Task: estimate the LDA result for Ca$_3$Ag$_2$Ga in P4/mmm, tetragonal.
Answer: volume 22.7 Å³ per atom

Q: What does PBEsol give for Ni$_5$PbAs in P4/mmm, tetragonal?
A: The volume is 13.1 Å³ per atom.

Q: What does r2SCAN give for TiVCr$_2$N$_4$ in P2/m, monoclinic?
A: The volume is 9.2 Å³ per atom.

Q: What does Tersoff (force field) give for zinc-blende Si$_{0.5}$Ge$_{0.5}$ in F-43m, cubic (uniaxial strain ε = -1.2% along [001])?
A: The volume is 21.2 Å³ per atom.